r²SCAN predicts that Al_W substitutional defect at the coincidence-site interface of tetragonal-phase WSi2(110) and Ti-terminated TiN(111) (interfacial solute density of one atom per 0.71 nm², 4:9 surface cells in coincidence at 0.2°, TiN side strained by 1.2% and 0.4%) (remark: not checked against measurements; an idealized interface, with no sites tried inside the TiN; the conductor would break within itself first) has a free-surface segregation energy from a substitutional site in bulk WSi2 (negative if bound) (solute on the TiN fracture surface) of -2.52 eV.